First-principles data

r2SCAN gives the (010) surface of K$_{2}$BC$_{3}$N$_{3}$ (space group Fdd2, orthorhombic) (slab thickness = 6.6 Å) an E$_{surf}$ of 0.22 J/m².